{"formula": "YInF6", "sg": "P4/mmm", "case": "+1.5% biaxial strain in the (110) plane", "xc": "DFT (r2SCAN)", "remark": "doubtful", "hole mass (harmonic mean over directions) [m_e]": 3.497}
{"formula": "Ti5MnSn3", "sg": "P63/mcm", "xc": "DFT (PBE)", "volume [Å³ per atom]": 18.0}
{"formula": "InAl2Sb3", "sg": "I-4m2, no. 119", "xc": "PET-MAD-S 1.6+D3(BJ) (machine-learned potential)", "energy of formation [eV per atom]": -0.21}
{"formula": "AuCr2GaO4", "sg": "C2/m, no. 12", "xc": "SevenNet-0 (machine-learned potential)", "remark": "not the ground state", "bulk modulus [GPa]": 113}